Calculated properties

Within a mean-field microkinetic model on optB88-vdW//rev-vdW-DF2 (worse than guessing on published processes), plasma-free (thermal) ALD of Ru on Ru(0001) (pulse order: Ru(acac)2(CO)2, NH3, H2) (doses: 10 Pa for 2 s then 100 Pa for 10 s then 100 Pa for 10 s, with 5 s purges, acac: acetylacetonate) (remark: this model missed its lab check; the model has no sink for the precursor's carbon, so any that stays limits growth; self-limited growth) is found to have a net Ru growth per cycle at 400 °C of 1.8 atoms/nm².
RuSi growth by thermal ALD on CsCl-type RuSi(110) with Ru/Si termination (RuH2(PF3)4 pulsed first, SiH3Cl second) (doses: 10 Pa for 2 s then 100 Pa for 10 s, with 5 s purges) was studied in a mean-field microkinetic model on optB88-vdW//rev-vdW-DF2 (worse than guessing on published processes) (remark: this model missed its lab check; growth from the precursor alone may be false; some by-products' volatility is assumed; saturation is unsure, as dense layers rebuild the surface; unlimited, CVD-like growth from an endless supply of gas, off the film's composition; not yet steady), where its net Ru growth per cycle at 200 °C equals 0.99 atoms/nm² and its net Si growth per cycle at 200 °C equals 1.5 atoms/nm².